Calculated properties

When MgMn2O6Zn (#146) is calculated with r2SCAN+U, the ab-plane effective electron mass is 3.7 m0 and the electron effective mass along c is 2.6 m0.

When C22H32N2NiO10 (#1) is calculated with r2SCAN+rVV10, the single-crystal elastic constant C24 is 3.3 GPa, the single-crystal elastic constant C25 is -1.6 GPa, the single-crystal elastic constant C26 is -5.1 GPa, the single-crystal elastic constant C34 is -4.2 GPa, the single-crystal elastic constant C35 is -6.7 GPa and the single-crystal elastic constant C36 is -0.1 GPa.